Simulation summary

Crystal & Symmetry & Functional & Result \\
\hline
TaP4S5Cl5 & P-1 & r2SCAN+rVV10 & elastic constant (C24) 0.9 GPa; elastic constant (C25) -3.1 GPa; elastic constant (C26) 1.0 GPa; elastic constant (C34) 1.5 GPa; elastic constant (C35) 2.5 GPa; elastic constant (C36) 0.2 GPa \\
Ti$_{2}$Hf$_{2}$C$_{3}$ & C2/m, no. 12 & DFT-r2SCAN & elastic constant (C46) -4.6 GPa \\
Sr$_{6}$TeSe$_{2}$S$_{3}$ & C2/m, no. 12 & r2SCAN+rVV10 & elastic constant (C11) 106 GPa; elastic constant (C12) 17.5 GPa; elastic constant (C13) 19.1 GPa; elastic constant (C22) 87.4 GPa; elastic constant (C23) 38.9 GPa; elastic constant (C33) 85.4 GPa \\
KLaSi(CN2)4 & P21212 & DFT-r2SCAN & elastic constant (C11) 51.3 GPa; elastic constant (C12) 65.4 GPa; elastic constant (C13) 17.5 GPa; elastic constant (C22) 135 GPa; elastic constant (C23) 33.1 GPa; elastic constant (C33) 77.5 GPa \\
NiZnAs$_{2}$O$_{7}$ & P2$_{1}$/c, no. 14 & r2SCAN+U & elastic constant (C46) -13.1 GPa \\
Zr$_{6}$Ge$_{2}$Si & P$\bar{6}$2m, no. 189 & DFT-r2SCAN & elastic constant (C11) 231 GPa; elastic constant (C12) 77.4 GPa; elastic constant (C13) 89.2 GPa; elastic constant (C33) 185 GPa; elastic constant (C44) 86.6 GPa \\
Ir$_{8}$Ca$_{4}$P$_{7}$ & P2$_{1}$/m, no. 11 & DFT-r2SCAN & elastic constant (C44) 76.4 GPa; elastic constant (C55) 62.5 GPa; elastic constant (C66) 61.4 GPa; elastic constant (C15) 15.4 GPa; elastic constant (C25) -0.5 GPa; elastic constant (C35) -2.6 GPa \\
Ti$_{2}$ScYGe$_{2}$ & P4mm, no. 99 & DFT-r2SCAN & elastic constant (C11) 154 GPa; elastic constant (C12) 86.5 GPa; elastic constant (C13) 48.8 GPa; elastic constant (C33) 193 GPa; elastic constant (C44) 60.0 GPa; elastic constant (C66) 97.7 GPa \\
ordered CuGaTe$_{0.5}$S$_{1.5}$ & C2, no. 5 & DFT-r2SCAN & elastic constant (C44) 47.5 GPa; elastic constant (C55) 32.2 GPa; elastic constant (C66) 48.6 GPa; elastic constant (C15) -13.3 GPa; elastic constant (C25) 0.6 GPa; elastic constant (C35) 13.7 GPa \\
V$_{5}$Se$_{8}$ & C2/m, no. 12 & DFT-r2SCAN & elastic constant (C11) 95.2 GPa; elastic constant (C12) 33.7 GPa; elastic constant (C13) 35.5 GPa; elastic constant (C22) 136 GPa; elastic constant (C23) 37.3 GPa; elastic constant (C33) 137 GPa \\
YHf2Sn & Cmcm & DFT-r2SCAN & elastic constant (C11) 130 GPa; elastic constant (C12) 47.0 GPa; elastic constant (C13) 73.3 GPa; elastic constant (C22) 176 GPa; elastic constant (C23) 46.9 GPa; elastic constant (C33) 127 GPa \\
MgH$_{6}$S$_{4}$O$_{16}$ & P2$_{1}$/c, no. 14 & r2SCAN+rVV10 & elastic constant (C44) 12.7 GPa; elastic constant (C55) 17.7 GPa; elastic constant (C66) 29.8 GPa; elastic constant (C15) -4.5 GPa; elastic constant (C25) -4.1 GPa; elastic constant (C35) 4.3 GPa \\